amorphous SiO2 with 4.1 OH per nm², reaction [C4H9O3P]H* + RuO4 → [C4H9O3P]ORuO2(OH)* at a full inhibitor layer of butylphosphonic acid (bound by BuPO3H2 + OH* → PC4H10O3* + H2O; 3.4 per nm²), less one molecule per cell,, 1.45 nm² cell, gas at 10 Pa | transition-state theory on rev-vdW-DF2//r2SCAN+rVV10 (remark: not checked against measurements; one patch of a glass that a learned potential made; the slab has a lower form; with estimated vibrations) | log10 of net reaction events per site per second at 150 °C, disregarding competing reactions: -6.4 | log10 of net reaction events per site per second at 250 °C, disregarding competing reactions: -5.1 | log10 of net reaction events per site per second at 350 °C, disregarding competing reactions: -5.0
amorphous Si3N4 with 4.3 NH2 and 4.3 NH per nm², reaction [C2H3O2]* + Mo(C6H6)2 → [C2H3O2]Mo(C6H6)* + C6H6 at a full inhibitor layer of acetic acid (bound by AcOH + NH2* → C2H3O2* + NH3; 4.3 per nm²), less one molecule per cell,, 1.16 nm² cell, gas at 10 Pa | transition-state theory on optB88-vdW//r2SCAN+rVV10 (remark: not checked against measurements; a structure isn't fully relaxed; from a constrained structure, not a true saddle; its edge-sharing tetrahedra may be unusually reactive; one patch of a glass that a learned potential made; the separated products may be too high; the slab has a lower form; the true top may be higher; with estimated vibrations) | log10 of net reaction events per site per second at 150 °C, disregarding competing reactions: 2.4 | log10 of net reaction events per site per second at 250 °C, disregarding competing reactions: 1.9 | log10 of net reaction events per site per second at 350 °C, disregarding competing reactions: 1.6
a-HfO2 slab with 6.7 surface OH per nm², reaction O-H* + Hf(NEtMe)4 → O-Hf(NEtMe)3* + HNEtMe (Hf(NEtMe)4 = tetrakis(ethylmethylamido)hafnium) at a full inhibitor layer of (dimethylamino)trimethylsilane (bound by SiMe3(NMe2) + H* → SiC3H9* + C2H7N; 2.5 per nm²), 1.19 nm² surface unit cell, gas-phase pressure of 10 Pa | transition-state theory on r2SCAN+rVV10 (remark: not checked against measurements; a surface atom is drawn up, over an unknown barrier; from a constrained structure, not a true saddle; one patch of a glass that a learned potential made; other bonds change too; the top may be a constrained point on the way into the layer; with estimated vibrations) | log10 of net reaction events per site per second at 150 °C, disregarding competing reactions: -15.4 | log10 of net reaction events per site per second at 250 °C, disregarding competing reactions: -13.9 | log10 of net reaction events per site per second at 350 °C, disregarding competing reactions: -12.8
bare W(110), reaction Hf(MeCp)2Me(OMe) → Hf(MeCp)2(OMe)* + Me* (Hf(MeCp)2Me(OMe) = methoxo(methyl)bis(methylcyclopentadienyl)hafnium) at a full inhibitor layer of acetic acid (bound by AcOH → C2H3O2* + ½ H2; 7.4 per nm²), less one molecule per cell,, 1.48 nm² cell, gas at 10 Pa | transition-state theory on r2SCAN+rVV10 (remark: not checked against measurements; from a constrained structure, not a true saddle; the final products' energy is unknown; the inhibitors move aside, over an unknown barrier; with estimated vibrations) | log10 of net reaction events per site per second at 150 °C, disregarding competing reactions: -45.0 | log10 of net reaction events per site per second at 250 °C, disregarding competing reactions: -37.4 | log10 of net reaction events per site per second at 350 °C, disregarding competing reactions: -32.2
a-Al2O3 slab with 7.2 surface OH per nm², reaction MoCl5 → MoCl4* + Cl* at a full inhibitor layer of hexafluoroacetylacetone (enol) (bound by Hhfac + OH* → C5HO2F6* + H2O; 2.7 per nm²), less one molecule per cell,, 1.11 nm² surface unit cell, gas-phase pressure of 10 Pa | transition-state theory on r2SCAN+rVV10 (remark: not checked against measurements; in the adsorbed product the ligand only bridges to the surface; one patch of a glass that a learned potential made; the product can fall back, so it assumes a further step that takes 1 s; the slab has a lower form; with estimated vibrations) | log10 of net reaction events per site per second at 250 °C, disregarding competing reactions: -9.9 | log10 of net reaction events per site per second at 400 °C, disregarding competing reactions: -10.8 | log10 of net reaction events per site per second at 550 °C, disregarding competing reactions: -11.3
bare Mo(110), reaction Mo(CO)6 → Mo(CO)5* + CO* at a full inhibitor layer of HCOOH (bound by HCOOH → CHO2* + ½ H2; 7.2 per nm²), less one molecule per cell,, 1.54 nm² cell, gas at 10 Pa | transition-state theory on optB88-vdW//r2SCAN+rVV10 (remark: not checked against measurements; from a constrained structure, not a true saddle; the inhibitors move aside, over an unknown barrier; the top may be a constrained point on the way into the layer; with estimated vibrations) | log10 of net reaction events per site per second at 150 °C, disregarding competing reactions: -14.7 | log10 of net reaction events per site per second at 250 °C, disregarding competing reactions: -12.4 | log10 of net reaction events per site per second at 350 °C, disregarding competing reactions: -10.7
clean Ru(0001), reaction AlMe2(OiPr) → AlMe(OiPr)* + Me* (AlMe2(OiPr) = isopropoxodimethylaluminium) at a full inhibitor layer of bis(dimethylamino)dimethylsilane (bound by SiMe2(NMe2)2 → SiC6H17N2* + ½ H2; 1.9 per nm²), less one molecule per cell,, 1.57 nm² surface unit cell, gas-phase pressure of 10 Pa | transition-state theory on optB88-vdW//r2SCAN+rVV10 (remark: not checked against measurements; from a constrained structure, not a true saddle; the product can fall back, so it assumes a further step that takes 1 s; with estimated vibrations) | log10 of net reaction events per site per second at 150 °C, disregarding competing reactions: -1.4 | log10 of net reaction events per site per second at 250 °C, disregarding competing reactions: -1.2 | log10 of net reaction events per site per second at 350 °C, disregarding competing reactions: -1.0
hydroxylated monoclinic ZrO2 (-111) surface with a bridging OH density of 4.5 nm⁻², reaction O-H* + MoCp2H2 → O-MoH(C5H5)2* + H2 (MoCp2H2 = bis(cyclopentadienyl)dihydridomolybdenum), 1.33 nm² surface unit cell, gas-phase pressure of 10 Pa | transition-state theory on ωB97M-V//r2SCAN+rVV10 (remark: r2SCAN+rVV10 missed its lab check on sticking probabilities; includes a rearrangement of the surface; with estimated vibrations) | log10 of net reaction events per site per second at 150 °C, disregarding competing reactions: -14.7 | log10 of net reaction events per site per second at 250 °C, disregarding competing reactions: -12.0 | log10 of net reaction events per site per second at 350 °C, disregarding competing reactions: -10.2 | log10 of net reaction events per site per second at 450 °C, disregarding competing reactions: -8.8
O-covered TiN(111) (1 ML O in the sites the next N layer would occupy), 1/3 of the O carrying H, reaction O-H* + MoOCl4 → O-MoCl4(OH)*, 0.93 nm² surface unit cell, gas-phase pressure of 10 Pa | transition-state theory on rev-vdW-DF2//r2SCAN+rVV10 (remark: this method missed its lab check on sticking probabilities; includes a rearrangement of the surface; the product can fall back, so it assumes a further step that takes 1 s) | log10 of net reaction events per site per second at 150 °C, disregarding competing reactions: -5.5 | log10 of net reaction events per site per second at 250 °C, disregarding competing reactions: -4.8 | log10 of net reaction events per site per second at 350 °C, disregarding competing reactions: -6.0 | log10 of net reaction events per site per second at 450 °C, disregarding competing reactions: -7.0